First-principles data

When a (001) film of BaPtSi (about 10 Å thick (on the ordered crystal's own axes), with Ag for the outermost Pt) is calculated with PBE, the mean density of states in a window of roughly ±0.2 eV centred on EF is 0.463 states/eV per atom.